First-principles data

| formula | symmetry | method | result |
|---|---|---|---|
| LiTlP2S6 | P312 | optB86b-vdW | theoretical band gap 0.59 eV |
| Pt2B2N | I4/mmm, no. 139 | DFT (PBE) | volume 14.5 Å³ per atom |
| La2Be2SnO7 | P-421m | DFT (r2SCAN) | formation energy -2.98 eV per atom |
| 4H-SiC with aluminum doping of 10^20.2 cm⁻³ for a growth temperature of 2100 °C and an anion share of 1 | - | r2SCAN | log10 of the holes per cm³ 19.77; supersaturation -0.381 eV |
| BMe(SC(C)(C)C)(SC(C)C), 150 °C | - | PBE-D3 | reaction energy on oxide -0.50 eV; log10 of the selectivity for oxide -0.31; log10 of the exposure that coats the hole, in Pa·s 7.52; log10 of the slower surface's coated share -0.11 |
| HCC–Si(NH)–Si–OCH3 surface dimer under −1% strain | - | DFT (PBE) | strain and crowding energy 1.31 eV per dimer; ionisation energy 3.29 eV |
| Th2Ru2Pb | P4/mbm, no. 127 | DFT (r2SCAN) | theoretical band gap 0.00 eV |
| Ga2SnO4Cl2 | C2/m | r2SCAN+rVV10, averaged at 300 K | mean hole mass 1.20 mₑ |